Within r2SCAN + harmonic transition-state theory, a dangling bond on a Si atom back-bonded to two Si atoms and one O atom near the HfO₂/SiO₂/Si(001) interface (model 2) (0.5 Å into the Si from interface 1, the upper (001) face of Si against SiO2, total charge -1, reaction: Si-H + H in a bond of the channel → bare Si + H2) (remark: one path at one site in one model; the bonds that change differ from those named; an end point may not be fully relaxed; the products have a lower arrangement; only H's modes are counted; no tunnelling; the same calculation in HSE06 missed its lab check) is found to have a KIE (k_H/k_D) of the reverse reaction at 125 °C of 3.2 and a KIE (k_H/k_D) of the reverse reaction at 400 °C of 2.5.
Within r2SCAN + harmonic transition-state theory, a regular Si-N bond near the interface of nitrided SiO₂ on the polar faces of 4H-SiC (0.3 Å into the amorphous SiO2 from interface 1, the Si face, (0001), of 4H-SiC against nitrided SiO2, total charge 0, reaction: among the atoms of Si-N + HCl, a step that breaks Si-C and Cl-H and forms Si-Cl, Si-C and N-H) (remark: one path at one site in one model; a more direct path may be much lower; more than one step, with one saddle converged; only H's modes are counted; no tunnelling; not checked against measurements) is found to have a KIE (k_H/k_D) of the reverse reaction at 125 °C of 3.5 and a KIE (k_H/k_D) of the reverse reaction at 400 °C of 2.2.
Within r2SCAN + harmonic transition-state theory, an oxygen vacancy close to the Si(001)–SiO₂ interface in structural model 3 (5.7 Å into the amorphous SiO2 from interface 1, total charge 0, reaction: Si-Si + NH3 → Si-NH2 + H-Si) (remark: one path at one site in one model; an end point may not be fully relaxed; may include a change elsewhere in the stack; more than one step, with one saddle converged; only H's modes are counted, with one too many at the saddle; no tunnelling; not checked against measurements) is found to have a KIE (k_H/k_D) of the reverse reaction at 125 °C of 0.6 and a KIE (k_H/k_D) of the reverse reaction at 400 °C of 0.7.
Ge dangling-bond defect of the Ge_2O≡Ge type near the interface of Al₂O₃ on Ge(001) (0.3 Å into the Ge from interface 2, the lower (001) face of Ge against Al2O3, total charge 0, reaction: Ge-H + HF → Ge-F + H2) was studied in r2SCAN + harmonic transition-state theory (remark: one path at one site in one model; the products have a lower arrangement; only H's modes are counted; no tunnelling; not checked against measurements), where its KIE (k_H/k_D) of the reverse reaction at 125 °C equals 2.1 and its KIE (k_H/k_D) of the reverse reaction at 400 °C equals 1.9.